[HSE06 ΔSCF on r2SCAN+rVV10 geometries] α-cristobalite SiO2(101) with 4.9 single silanols per nm², C atom (in C6H17N3Zr; bonded to 3 H and N; one of 5 alike) of the adsorbed product of the step O-Zr(NMe2)3* + H → O-Zr(NMe2)2(NMeCH2)* + H2 (earlier: Zr(NMe2)4 binds at O-H and loses NMe2 as HNMe2), coverage 0.61 per nm² (remark: not checked against measurements; the product may have lower forms): ΔE_B C 1s relative to Zr(NMe2)4 in the gas phase, C with 3 H and N neighbours, averaged over 8 atoms = -0.14 eV
[PBEsol ΔSCF on r2SCAN+rVV10 geometries] HfO2(-111) (monoclinic, hydroxylated, 2.3 terminal OH + 2.3 bridging OH + 2.3 H2O per nm²), C atom (in C5H5Mg; bonded to H, 2 C and Mg; one of 5 alike) of the adsorbed product of the step O-H* + MgCp2 → O-Mg(C5H5)* + CpH, adsorbate coverage of 0.76 per nm² (remark: not checked against measurements; the product may have lower forms): C 1s binding energy minus that of C bonded to H, 2 C and Mg in gaseous MgCp2 = -1.15 eV